DFT results

When BaLi2SiSSe3 in #8 is calculated with GGA-PBEsol, the lattice constant a is 8.153 Å, the lattice constant b is 9.745 Å, the lattice constant c is 6.247 Å, the density is 3.913 g/cm³, the mean distance to the nearest neighbour is 2.424 Å and the β of the conventional cell is 130.0 °.
We ran r²SCAN on Pb substituting for Sn (site 1 of 2) in Pd12AgSn3 in P4/mmm (1 in 6) and found that its lattice constant a is 4.021 Å, its lattice constant c is 15.83 Å, its mean distance from the doped site to its 12 nearest neighbours is 2.864 Å and its change in volume per atom is 0.661 %.
We ran r²SCAN on Br substituting for O (4-fold site) in Ca2ZnO3 in Cmc21 (1 in 24) and found that its lattice constant a is 11.34 Å, its lattice constant b is 6.625 Å, its lattice constant c is 4.832 Å, its mean distance from the doped site to its 4 nearest neighbours is 2.627 Å and its change in volume per atom is 3.081 %.
We ran r²SCAN on PdScP in #157 and found that its lattice constant a is 6.600 Å and its lattice constant c is 3.780 Å.
We ran r²SCAN on Mg2Au2Ag in P4/mbm and found that its lattice constant a is 7.517 Å and its lattice constant c is 3.259 Å.
When I incorporated on the Te sublattice (site 1 of 3) in Cd8SSe2Te5 in #25 (1-in-10 replacement) is calculated with r²SCAN, the lattice constant a is 4.514 Å, the lattice constant b is 18.30 Å, the lattice constant c is 6.361 Å, the mean distance from the doped site to its 4 nearest neighbours is 3.069 Å and the change in volume per atom is 1.753 %.
When Ti2Mo2Rh in I4/mmm is calculated with r²SCAN, the lattice constant a is 3.117 Å, the lattice constant c is 15.72 Å, the density is 8.493 g/cm³, the mean distance to the nearest neighbour is 2.686 Å and the shortest distance between two atoms is 2.669 Å.
When MnGaGe in P4/nmm is calculated with r²SCAN, the lattice constant a is 4.036 Å and the lattice constant c is 5.896 Å. When MnGaGe (P4/nmm) is measured, a = 3.963, c = 5.895 Å (Cu2Sb type).
We ran r²SCAN on CdPb2S3 in #71 and found that its lattice constant a is 4.058 Å, its lattice constant b is 5.896 Å, its lattice constant c is 12.31 Å, its density is 7.025 g/cm³, its mean distance to the nearest neighbour is 2.806 Å and its shortest distance between two atoms is 2.730 Å.
When MnCrV3 in #63 is calculated with r²SCAN, the lattice constant a is 4.082 Å, the lattice constant b is 14.55 Å, the lattice constant c is 4.081 Å, the density is 7.119 g/cm³, the mean distance to the nearest neighbour is 2.473 Å and the shortest distance between two atoms is 2.465 Å.
We ran r²SCAN on Be substituting for Al in Nb2AlC MAX phase in P63/mmc (1 in 8) and found that its lattice constant a is 3.101 Å, its lattice constant c is 13.87 Å, its mean distance from the doped site to its 12 nearest neighbours is 2.960 Å and its change in volume per atom is -0.799 %.
When a film, in (10-10) orientation, of Na3Sr3Sb2Bi (thickness ≈ 14 Å, indices referred to the ordered cell) is calculated with GGA-PBEsol, the lattice constant a is 4.853 Å, the lattice constant b is 8.209 Å, the mean distance to the nearest neighbour is 3.173 Å and the height between the outermost atoms is 12.74 Å.